Simulation summary

1. K₅HCl₄ (space group No. 166): r2SCAN+rVV10 mean Bader charge (K) 0.84 e, mean Bader charge (H) -0.79 e, mean Bader charge (Cl) -0.85 e
2. SrCu₂GaSi (space group No. 44): r²SCAN mean Bader charge (Sr) 1.36 e, mean Bader charge (Cu) -0.36 e, mean Bader charge (Ga) -0.03 e, mean Bader charge (Si) -0.61 e
3. Sr₅Cr₃O₁₂Cl (space group No. 173): r2SCAN+U mean Bader charge (Sr) 1.66 e, mean Bader charge (Cr) 2.07 e, mean Bader charge (Cl) -0.83 e, mean Bader charge (O) -1.14 e
4. Ag₂AuGe (space group No. 216): r²SCAN mean Bader charge (Ag) 0.12 e, mean Bader charge (Au) -0.46 e, mean Bader charge (Ge) 0.23 e
5. HfZr₂IrAg₂Al₃ (space group No. 38): r²SCAN mean Bader charge (Hf) 1.59 e, mean Bader charge (Zr) 1.56 e, mean Bader charge (Ir) -4.17 e, mean Bader charge (Ag) -2.36 e, mean Bader charge (Al) 1.39 e
6. Rb₃La₃ZrTe₈ (space group No. 166): r2SCAN+rVV10 mean Bader charge (Rb) 0.79 e, mean Bader charge (La) 1.75 e, mean Bader charge (Zr) 1.88 e, mean Bader charge (Te) -1.19 e
7. trimethylamine borane (space group No. 14): r2SCAN+rVV10 mean Bader charge (C) 0.11 e, mean Bader charge (H) -0.08 e, mean Bader charge (B) 1.93 e, mean Bader charge (N) -1.29 e
8. TlSn₂Br₆ (space group No. 12): r2SCAN+rVV10 mean Bader charge (Tl) 0.72 e, mean Bader charge (Sn) 1.27 e, mean Bader charge (Br) -0.54 e